formula, theory, remark, result
BiGaO3(100) on a SiO2(110) [I-42d] substrate, r2SCAN+rVV10, -, work of separation W_sep 1.32 J m⁻²; interface dipole potential step ΔV -1.52 eV
W5Si3(101) on an AlPO4(10-10) substrate, r2SCAN+rVV10, this method failed a lab check: work of separation, work of separation W_sep 0.63 J m⁻²
trigonal GeO2(10-10) on a BaBr2(001) substrate, r2SCAN+rVV10, -, work of separation W_sep 0.37 J m⁻²; closest atomic contact across the interface 2.33 Å; interface dipole potential step ΔV 0.92 eV
Cu3TaSe4(110) on a ZnGeAs2(110) substrate, r2SCAN+rVV10, -, work of separation W_sep 0.63 J m⁻²; interface dipole potential step ΔV 1.60 eV
Mg3Sb2(0001) on a Si(111) substrate, r2SCAN+rVV10, -, work of separation W_sep 1.45 J m⁻²; interface dipole potential step ΔV -1.57 eV
NbP(001) on a hexagonal Co(10-11) substrate, r2SCAN+rVV10, the work of separation and contact potential missed their lab checks, work of separation W_sep 3.69 J m⁻²; closest atomic contact across the interface 2.19 Å; contact potential difference Φ(NbP) − Φ(Co) -0.20 eV
C2/c Y2MoO6(100) on F-43m AlP(100), r2SCAN+rVV10, -, work of separation W_sep 1.29 J m⁻²
P4/mmm TiAl(110) on Pm-3m Rb3AuO(100), r2SCAN+rVV10, this method failed a lab check: work of separation, work of separation W_sep 2.08 J m⁻²
Pd(001) on β-NaFeO2-type LiGaO2(100), r2SCAN+rVV10, this method failed a lab check: a work of adhesion's change between two substrates, work of separation W_sep 1.11 J m⁻²; work of adhesion Wad (at most 2γ_metal) 1.11 J m⁻²; contact angle (CA) 118 deg
RuAl2(111) on a SiO2(101) [I-42d] substrate, r2SCAN+rVV10, -, work of separation W_sep 1.10 J m⁻²; interface dipole potential step ΔV -0.09 eV
cubic C(110) on a Si2CN4(100) substrate, r2SCAN+rVV10, -, work of separation W_sep 2.34 J m⁻²; interface dipole potential step ΔV 0.19 eV
NbAs(001) on a UO3(110) substrate, r2SCAN+rVV10, this method failed a lab check: work of separation, work of separation W_sep 0.75 J m⁻²
CuS(0001) on a BaPd(010) substrate, r2SCAN+rVV10, -, work of separation W_sep 1.59 J m⁻²; closest atomic contact across the interface 3.00 Å; contact potential difference Φ(CuS) − Φ(BaPd) 3.44 eV
Mo2N(001) on a TaP(001) substrate, r2SCAN+rVV10, the work of separation and contact potential missed their lab checks, work of separation W_sep 2.44 J m⁻²; contact potential difference Φ(Mo2N) − Φ(TaP) -0.71 eV
Pmmn Ag3Sn(100) on C2/m Ni3Sn4(100), r2SCAN+rVV10, -, work of separation W_sep 1.69 J m⁻²; contact potential difference Φ(Ag3Sn) − Φ(Ni3Sn4) 0.04 eV
tetragonal BaTiO3(100) on a Ba2PdF6(100) substrate, r2SCAN+rVV10, -, work of separation W_sep 1.57 J m⁻²; interface dipole potential step ΔV 0.97 eV
NbAs(001) on a RuSi(100) substrate, r2SCAN+rVV10, this method failed a lab check: work of separation, work of separation W_sep 3.00 J m⁻²
I41md NbP(001) on Pm-3m Pd3Sn(110), r2SCAN+rVV10, the work of separation and contact potential missed their lab checks, work of separation W_sep 2.64 J m⁻²; contact potential difference Φ(NbP) − Φ(Pd3Sn) 0.24 eV
NbGe2(0001) on a SiO2(101) [I-42d] substrate, r2SCAN+rVV10, this method failed a lab check: work of separation, work of separation W_sep 0.98 J m⁻²
RuAl(110) on γ-LiAlO2-type LiAlO2(100), r2SCAN+rVV10, this method failed a lab check: a work of adhesion's change between two substrates, work of separation W_sep 0.99 J m⁻²; work of adhesion Wad (at most 2γ_metal) 0.99 J m⁻²; contact angle (CA) 129 deg
Ga(010) on γ-LiAlO2-type LiAlO2(100), r2SCAN+rVV10, this method failed a lab check: a work of adhesion's change between two substrates, work of separation W_sep 0.70 J m⁻²; work of adhesion Wad (at most 2γ_metal) 0.70 J m⁻²
TaN(10-10) [P-62m] on a NbAs2(10-1) substrate, r2SCAN+rVV10, -, work of separation W_sep 2.09 J m⁻²; closest atomic contact across the interface 2.51 Å; contact potential difference Φ(TaN) − Φ(NbAs2) -0.48 eV
WS2(0001) on a cubic GaN(111)A substrate, r2SCAN+rVV10, -, work of separation W_sep 0.66 J m⁻²; closest atomic contact across the interface 2.65 Å; interface dipole potential step ΔV 0.26 eV
NbP(001) on a Cs2TeBr6(100) substrate, r2SCAN+rVV10, this method failed a lab check: work of separation, work of separation W_sep 0.22 J m⁻²
TbAs(100) on a Cu3NbSe4(100) substrate, r2SCAN+rVV10, this method failed a lab check: work of separation, work of separation W_sep 0.85 J m⁻²
rhombohedral LaAlO3(01-12) on a Ta3I7(001) substrate, r2SCAN+rVV10, -, work of separation W_sep 0.27 J m⁻²; interface dipole potential step ΔV -0.86 eV
NbAs(001) on a TiN(100) substrate, r2SCAN+rVV10, the work of separation and contact potential missed their lab checks, work of separation W_sep 0.98 J m⁻²; closest atomic contact across the interface 2.89 Å
YB6(110) on a Sr2In2O5(100) substrate, r2SCAN+rVV10, this method failed a lab check: work of separation, work of separation W_sep 1.85 J m⁻²
rhombohedral LaAlO3(01-12) on a PbTe(100) substrate, r2SCAN+rVV10, -, work of separation W_sep 0.52 J m⁻²; interface dipole potential step ΔV -1.52 eV
AlGaAs2(100) [zincblende (110)] on an Au2O3(110) substrate, r2SCAN+rVV10, -, work of separation W_sep 3.20 J m⁻²; interface dipole potential step ΔV -1.51 eV
Nb(110) on LaScO3(010) (orthorhombic perovskite structure), r2SCAN+rVV10, this method failed a lab check: a work of adhesion's change between two substrates, work of separation W_sep 1.56 J m⁻²; work of adhesion Wad (at most 2γ_metal) 1.56 J m⁻²; contact angle (CA) 111 deg
Cu3NbSe4(110) on an AlGaAs2(112) [zincblende (110)] substrate, r2SCAN+rVV10, -, work of separation W_sep 0.72 J m⁻²; interface dipole potential step ΔV 1.26 eV